Computed values

calcium peroxide (Immm), -2.25% biaxial strain in the (100) plane / HSE06+BSE / Eb (lowest direct exciton): 2.136 eV
LuAlWO6 (P312) / HSE06+BSE (remark: doubtful) / Eb (lowest direct exciton): 0.783 eV / photon energy of the first optically allowed exciton resonance: 3.798 eV / BSE refractive index at 589 nm: 2.249
calcium tungsten oxide (I41/a), -3% uniaxial strain along [001] / HSE06+BSE / Eb (lowest direct exciton): 1.433 eV / photon energy of the first optically allowed exciton resonance: 4.640 eV / BSE refractive index at 589 nm: 2.031 [measured: unstrained CaWO4 (scheelite, I41/a): refractive index = 1.918 (at 589 nm)]
TlSbF4 (C2), -1% biaxial strain in the (001) plane / HSE06+BSE / Eb (lowest direct exciton): 1.258 eV / photon energy of the first optically allowed exciton resonance: 4.191 eV / BSE refractive index at 589 nm: 1.889